Q: What does DFT (PBEsol) give for CoFe7 (#10)?
A: The minimum distance from Co to its nearest neighbors is 2.417 Å and the longest Co bond length in the first coordination shell is 2.420 Å.

Q: What does DFT (PBEsol) give for Ni2RuCoGe4 (#6)?
A: The minimum distance from Co to its nearest neighbors is 2.359 Å and the longest Co bond length in the first coordination shell is 2.562 Å.

Task: estimate the DFT (PBEsol) result for Ni7CoSi3Ge (#6).
Answer: minimum distance from Co to its nearest neighbors 2.269 Å and longest Co bond length in the first coordination shell 2.695 Å

Task: estimate the DFT (PBEsol) result for NiCo2Ru2Si10 (#8).
Answer: minimum distance from Co to its nearest neighbors 2.277 Å and longest Co bond length in the first coordination shell 2.361 Å

Task: estimate the DFT (PBE) result for Co4B3 (#15).
Answer: minimum distance from Co to its nearest neighbors 1.998 Å and longest Co bond length in the first coordination shell 2.237 Å

Task: estimate the DFT (PBE) result for Pd5Co2Fe3 (#12).
Answer: minimum distance from Co to its nearest neighbors 2.664 Å and longest Co bond length in the first coordination shell 2.695 Å

Task: estimate the DFT (PBEsol) result for CoO (cobaltous oxide) (#160) (-3% biaxial strain in the (0001) plane, other dimensions held) (remark: doubtful: the cell may not be fully relaxed).
Answer: minimum distance from Co to its nearest neighbors 1.841 Å and longest Co bond length in the first coordination shell 1.870 Å